- bare Ta(110) surface, surface Ta atom (bonded to 10 Ta, and to O of the adsorbate; 0.1 Å above the adsorbate-free surface's top heavy atom; one of 2 alike) beside the adsorbed product of the step OMe* → H2C=O* + H* (earlier: OMe is adsorbed alone), adsorbed at an areal density of 0.81/nm²: PBEsol ΔSCF on r2SCAN+rVV10 geometries (remark: the product may have lower forms) core-level Ta 4f7/2 binding energy (from the Fermi level, calibrated to one measured line) 22.25 eV, core-level Ta 4f7/2 binding-energy shift (relative to the substrate's own line) 0.68 eV